Simulation summary

HSE06 hybrid DFT gives tetragonal SnF₂ in P4/nmm, tetragonal (cell parameters taken from PbF₂) a ⟨dNN⟩ of 2.554 Å and a mean Sn-site bond distance (CN = 9) of 2.639 Å.

rev-vdW-DF2 gives hexagonal Mo₃VS₈ in P6̄m2, hexagonal (at p = 1.5 GPa) a DOS near EF (about ±0.4 eV) of 0.185 states/eV per atom, a spin polarization around the Fermi energy of -12.34 % and a largest local magnetic moment (spin contribution) of 0.568 Bohr magnetons.

rMS-RPBEl gives MnNi6Ga in P4/mmm (-0.8% uniaxial strain along [001]) a net magnetic moment μ of 0.8 μ_B/atom.

MACE-MPA-0 (machine-learned potential) predicts that CuZnSi2O6 in P3m1 has a ΔHf of -1.6 eV/atom.

WC predicts that rhombohedral Y₄Ti₃O₁₂ in R3̄, rhombohedral has an electron effective mass m* of 1.62 m_0.

PET-OMat-S (machine-learned potential) gives La3PbN2 in I4/mmm (remark: without LO-TO splitting) a top zone-centre optical mode of 425 cm-1.

GGA-PBEsol predicts that trigonal Sc₂GaF₉ in P3̄m1, trigonal (-3.6% strain applied along the [0001] axis) has a strain energy Es of 3.844 meV per atom and a uniaxial stress (tension positive) of -2.156 GPa.

HSE06 hybrid DFT gives monoclinic Ba₂FeCu₃Ga₁₀ in Cm, monoclinic (at p = 5 GPa) a cell volume per atom of 18 Å^3/atom.

HSE06 hybrid DFT predicts that monoclinic CrBiS₂ in C2/m, monoclinic has a DOS near EF (about ±0.4 eV) of 0.114 states/eV per atom and a largest local magnetic moment (spin contribution) of 2.953 Bohr magnetons.

TM gives rhombohedral ordered Ba₀.₈Ca₀.₂Te in R3̄m, rhombohedral a calculated band gap of 1.6 eV.

GGA-PBEsol gives tetragonal CoIr₂Al₂ in I4/mmm, tetragonal a calculated band gap of 0.0 eV.

HSE06 hybrid DFT predicts that tetragonal TmMn₂Ge₂ in I4/mmm, tetragonal (biaxially strained by +1.5% in the (110) plane) has a net magnetic moment μ of 1.9 μ_B/atom.

HSE06 hybrid DFT predicts that Pd2Ni3In2 in C2/m (+1.5% shear strain between [100] and [010]) has a calculated band gap of 0.0 eV.

GGA-PBEsol gives tetragonal ordered CdSe₀.₂Te₀.₈ in I4̄m2, tetragonal a hole effective mass (harmonic mean over directions) of 0.137 m_0.

MACE-MPA-0 (machine-learned potential) gives PtCo4Ni in P3m1 a ΔHf of 0.0 eV/atom.

r2SCAN meta-GGA gives rhombohedral Mo₃PtS₄Te₄ in R3m, rhombohedral a crystallographic density Dx of 6.797 g/cm3, a ⟨dNN⟩ of 2.493 Å, an a-axis lattice constant of 7.180 Å, a unit-cell parameter c of 18.41 Å and a mean Mo-site bond distance (CN = 3) of 2.343 Å.

GGA-PBEsol gives cubic TiCoCu₄ in F4̄3m, cubic a crystallographic density Dx of 8.306 g/cm3, a ⟨dNN⟩ of 2.467 Å, an a-axis lattice constant of 6.609 Å and a mean Ti-site bond distance (CN = 16) of 2.771 Å.

r²SCAN+D3(BJ) gives triclinic C₂H₇N₃Se₂ in P1̄, triclinic a cell volume per atom of 10 Å^3/atom.

WC predicts that alpha-AgGaO₂ in R3̄m, rhombohedral (+1.6% strain applied along the [0001] axis) has an electron effective mass m* of 0.29 m_0.

GGA-PBEsol predicts that cubic PrLi₂In in Fm3̄m, cubic has a cell volume per atom of 21 Å^3/atom.

r2SCAN meta-GGA predicts that monoclinic ordered Zr₀.₅Ti₀.₅Pt₅ in C2/m, monoclinic has a ΔHf of -0.7 eV/atom.

HSE06 hybrid DFT gives Zr3HfSe2Te6 in P2/m a DOS near EF (about ±0.4 eV) of 0.113 states/eV per atom.

BEEF-vdW predicts that cubic YAu₂Sn in Fm3̄m, cubic has a DOS near EF (about ±0.4 eV) of 0.341 states/eV per atom.

HSE06 hybrid DFT predicts that monoclinic CaHgAs in C2/m, monoclinic has a crystallographic density Dx of 6.758 g/cm3, a ⟨dNN⟩ of 2.811 Å, an a-axis lattice constant of 10.31 Å, a unit cell dimension b of 4.355 Å, a unit-cell parameter c of 7.027 Å and an interaxial angle β in the conventional cell of 100.4 deg.